Calculated properties

According to GGA-PBE, a neutral Al-on-Sb antisite (next to 3 Al and 1 Ga) in GaAlSb2 (space group R3m) (28-atom cell, from the pure elements) has a formation energy of 2.20 eV.
At the MACE-MPA-0 (machine-learned potential) level, the Ti_Hf⁰ defect in tetragonal HfTiC2 (space group P4/mmm) (32-atom cell, from the pure elements) shows a formation energy of 0.31 eV.
At the LAK level, a neutral O vacancy in ScAlO3 (space group R3c) (40-atom cell, from the pure elements) (remark: doubtful: it includes the strain energy of another functional's geometry) shows a formation energy of 7.10 eV.
At the GGA-PBE level, the B_i⁰ defect in hexagonal La5Bi3 (space group P63/mcm) (32-atom cell, La-rich) shows a formation energy of 0.04 eV.
According to GGA-PBEsol, the Va_N⁰ defect (site 1 of 8) in monoclinic GeSi2N4 (space group Pm) (28-atom cell, from the pure elements) (remark: doubtful: it includes the strain energy of another functional's geometry) has a formation energy of 4.09 eV.
At the BLYP+D3(BJ) level, the Va_Na⁰ defect in orthorhombic sodium tetraiodoaluminate (space group Pnma) (24-atom cell, from the pure elements) (remark: doubtful: it includes the strain energy of another functional's geometry) shows a formation energy of 3.68 eV.
According to r2SCAN meta-GGA, the O_i⁰ defect in cubic Ag3CuI4 (space group P-43m) (32-atom cell, from the pure elements) (remark: doubtful: it includes the strain energy of another functional's geometry) has a formation energy of 0.89 eV.
At the r2SCAN meta-GGA level, the Ag_Na⁰ defect (site 1 of 2) in orthorhombic Na3AgS2 (space group Ibam) (24-atom cell, from the pure elements) shows a formation energy of 1.97 eV.
According to revPBE, the Va_S⁰ defect (next to 4 Cd) in trigonal Cd2HgS2Se (space group P3m1) (24-atom cell, from the pure elements) (remark: doubtful: it includes the strain energy of another functional's geometry) has a formation energy of 2.40 eV.
At the rSCAN level, the Ti_Hf⁰ defect in rhombohedral HfTiCO (space group R3m) (28-atom cell, from the pure elements) (remark: doubtful: it includes the strain energy of another functional's geometry) shows a formation energy of 0.04 eV.
According to GGA-PBE, the Va_Mo⁰ defect (next to 4 Mo, 2 Ta and 2 Ti) in orthorhombic TiTaMo4 (space group Amm2) (36-atom cell, from the pure elements) has a formation energy of 3.05 eV.
According to SevenNet-0 (machine-learned potential), a neutral Sn-on-Ge antisite in Sn2GeSiO8 (space group Pm) (48-atom cell, from the pure elements) has a formation energy of 0.06 eV.
According to GGA-PBE, the Va_Si⁰ defect (site 9 of 10) in triclinic GeCSi10 (space group P1) (36-atom cell, from the pure elements) has a formation energy of 2.97 eV.
According to GGA-PBE, the Va_O⁰ defect (site 2 of 4) in monoclinic LaYNb2O8 (space group C2) (24-atom cell, from the pure elements) (remark: doubtful: it includes the strain energy of another functional's geometry) has a formation energy of 5.55 eV.
At the SevenNet-0+D3(BJ) (machine-learned potential) level, the Li_i⁰ defect in cubic cadmium oxide (space group F-43m) (32-atom cell, O-rich) shows a formation energy of -2.08 eV.
According to GGA-PBE, a neutral S-on-Fe antisite in marcasite FeS2 (space group Pnnm) (24-atom cell, S-rich) has a formation energy of 4.29 eV.
At the PBE+D3(BJ) level, the Va_Te⁰ defect (site 1 of 3) in monoclinic NbSeTe (space group Cm) (27-atom cell, from the pure elements) shows a formation energy of 2.42 eV.
According to GGA-PBEsol, a neutral Hf vacancy (site 2 of 2) in Hf2ZrTa3N6 (space group P3m1) (48-atom cell, from the pure elements) has a formation energy of 1.57 eV.
According to optB88-vdW, a neutral Te-on-Ti antisite in MoTiSe2Te2 (space group P3m1) (24-atom cell, from the pure elements) (remark: doubtful: it includes the strain energy of another functional's geometry) has a formation energy of 4.22 eV.
At the MACE-MPA-0 (machine-learned potential) level, the Ga_In⁰ defect (next to 1 P and 3 Sb) in rhombohedral InGaPSb (space group R3m) (32-atom cell, from the pure elements) shows a formation energy of -0.40 eV.
According to PET-MAD-S 1.6 (machine-learned potential), the Nb_Ta⁰ defect in hexagonal TaNb4N5 (space group P-6m2) (40-atom cell, from the pure elements) has a formation energy of -0.05 eV.
At the r2SCAN meta-GGA level, the Va_Cu⁰ defect (12-fold site) in hexagonal Cu2Cd5 (space group P63/mmc) (28-atom cell, Cd-rich) (remark: doubtful: it includes the strain energy of another functional's geometry) shows a formation energy of 0.45 eV.
At the revTPSS level, the As_Al⁰ defect in rhombohedral GaAlPAs (space group R3m) (28-atom cell, from the pure elements) (remark: doubtful: it includes the strain energy of another functional's geometry) shows a formation energy of 2.69 eV.
According to r2SCAN meta-GGA, the Si_Ge⁰ defect (site 1 of 3) in rhombohedral Ge3Si (space group R-3m) (72-atom cell, Si-rich) (remark: doubtful: it includes the strain energy of another functional's geometry) has a formation energy of 0.09 eV.
At the SevenNet-l3i5 (machine-learned potential) level, the Ga_As⁰ defect (site 6 of 7) in rhombohedral Ga4Al3As7 (space group R3m) (56-atom cell, from the pure elements) shows a formation energy of 2.27 eV.
At the GGA-PBEsol level, the Va_C⁰ defect (site 3 of 3) in triclinic Hf2Ti4C3N3 (space group P1) (24-atom cell, from the pure elements) shows a formation energy of 1.12 eV.
At the GGA-PBE level, the Va_La⁰ defect (site 7 of 7) in monoclinic La7RuPdTe2 (space group Cm) (33-atom cell, from the pure elements) (remark: doubtful: it includes the strain energy of another functional's geometry) shows a formation energy of 1.60 eV.
At the r2SCAN meta-GGA level, a neutral Mg vacancy in MgRuSn4 (space group I4/mcm) (24-atom cell, from the pure elements) (remark: doubtful) shows a formation energy of 0.73 eV.
At the AM05 level, the Ga_As⁰ defect in trigonal Ga2AsSb (space group P3m1) (36-atom cell, from the pure elements) (remark: doubtful: it includes the strain energy of another functional's geometry) shows a formation energy of 1.39 eV.
At the GGA-PBE level, the Ni_Te⁰ defect in 1T-nickel ditelluride (space group P-3m1) (27-atom cell, Ni-rich) shows a formation energy of 1.18 eV.
At the PET-OMat-S (machine-learned potential) level, the Co_Si⁰ defect in fluorite-type cobalt disilicide (space group Fm-3m) (24-atom cell, Co-rich) shows a formation energy of 0.18 eV.
At the r2SCAN+rVV10 level, a neutral Mo vacancy (site 3 of 3) in WMo3S4Te4 (space group Pm) (24-atom cell, from the pure elements) (remark: doubtful: it includes the strain energy of another functional's geometry) shows a formation energy of 4.55 eV.